DFT results

According to HSE06, L12 TaCo3 (Pm-3m) has a density of electronic states g(E) within roughly 0.4 eV on either side of the Fermi level of 0.387 states/eV per atom. At the SCAN+rVV10 level, Ti3Pt (No. 223) shows a density of electronic states g(E) within roughly 0.4 eV on either side of the Fermi level of 1.129 states/eV per atom.